{"formula": "VMg2I6", "sg": "C2/m", "case": "isolated sheet, 2-layer-thick film", "xc": "r²SCAN+rVV10", "E_vac − E_VBM [eV]": 5.40}
{"formula": "GaCdAsS", "sg": "R3m", "case": "(11-20)-oriented surface, 16.2 Å slab", "xc": "PBEsol", "E_vac − E_VBM [eV]": 5.34}
{"formula": "Ba4P2O", "sg": "Cmce", "case": "(110)-oriented surface, 6.5 Å slab", "xc": "vdW-DF-C09", "E_vac − E_VBM [eV]": 1.73}
{"formula": "Na6AsBi", "sg": "P-6m2", "case": "(11-20)-oriented surface, 10.5 Å slab", "xc": "HISS", "E_vac − E_VBM [eV]": 3.59}
{"formula": "half-Heusler IrTiAs", "case": "(110)-oriented surface, 6.2 Å slab", "xc": "HISS+SOC", "E_vac − E_VBM [eV]": 4.40}
{"formula": "InBi3Sb2Te9", "case": "isolated sheet", "xc": "HISS", "remark": "doubtful", "E_vac − E_VBM [eV]": 5.73}
{"formula": "W2S3Te", "sg": "P2/m", "case": "sheet, 3 layers", "xc": "LDA", "remark": "doubtful", "E_vac − E_VBM [eV]": 4.59}
{"formula": "A-type yttrium oxide", "sg": "P-3m1", "case": "(10-11)-oriented surface, 16.6 Å slab", "xc": "HISS", "E_vac − E_VBM [eV]": 2.87}
{"formula": "CuPS", "sg": "Pnma", "case": "(010) surface, 5.3 Å film", "xc": "LDA", "E_vac − E_VBM [eV]": 5.14}
{"formula": "ordered Sn0.8Ge0.2SSe", "case": "neutral S vacancy (site 2 of 5) in a sheet, supercell of 30 atoms", "xc": "LDA", "remark": "doubtful", "E_vac − E_VBM [eV]": 6.16}
{"formula": "ordered Rb0.5Li0.5Br", "sg": "P4/nmm", "case": "(100)-oriented surface, 10.0 Å slab", "xc": "WC", "E_vac − E_VBM [eV]": 6.24}
{"formula": "Ba3GeO", "sg": "Pnma", "case": "(100) surface, 15.1 Å film", "xc": "PBEsol", "E_vac − E_VBM [eV]": 1.77}
{"formula": "Zn2Ag2TeO6", "sg": "C2/m", "case": "(010)-oriented surface, 4.6 Å slab", "xc": "PBEsol", "E_vac − E_VBM [eV]": 5.31}
{"formula": "LiPoO2Br", "sg": "P2_1/m", "case": "(010)-oriented surface, 4.1 Å slab", "xc": "r²SCAN+rVV10", "E_vac − E_VBM [eV]": 6.94}
{"formula": "NbMoVS6", "case": "isolated sheet", "xc": "HSE06", "E_vac − E_VBM [eV]": 6.25}
{"formula": "Cu2CdGeS3Te", "sg": "Cm", "case": "(010) surface, 15.8 Å film", "xc": "r2SCAN", "E_vac − E_VBM [eV]": 5.53}
{"formula": "CuC2NH2Br", "case": "isolated sheet", "xc": "r2SCAN", "E_vac − E_VBM [eV]": 4.56}
{"formula": "Pt3MnO8", "case": "Cr-for-Pt substitution in a sheet, 1 of 9 replaced", "xc": "r²SCAN+rVV10", "E_vac − E_VBM [eV]": 7.45}
{"formula": "MnSrF6", "sg": "R-3m", "case": "(11-20)-oriented surface, 10.7 Å slab", "xc": "HISS", "E_vac − E_VBM [eV]": 11.83}
{"formula": "ordered In0.4Ga0.6P0.8As0.2", "sg": "Imm2", "case": "(100)-oriented surface, 4.0 Å slab", "xc": "PBEsol", "E_vac − E_VBM [eV]": 5.25}
{"formula": "AlP", "sg": "P42/mnm", "case": "(001) surface, 11.7 Å film", "xc": "r2SCAN", "E_vac − E_VBM [eV]": 5.84}
{"formula": "ordered Mg0.4Zn0.6S0.2Te0.8", "sg": "R3m", "case": "(11-20)-oriented surface, 6.4 Å slab", "xc": "HSE06", "E_vac − E_VBM [eV]": 5.86}
{"formula": "BaSrZn2Sn2", "sg": "P-3m1", "case": "(11-20) surface, 4.6 Å film", "xc": "optB88-vdW", "E_vac − E_VBM [eV]": 3.32}
{"formula": "Pb2CdO2I2", "sg": "C2/m", "case": "sheet, 2 layers", "xc": "r²SCAN+rVV10", "E_vac − E_VBM [eV]": 5.81}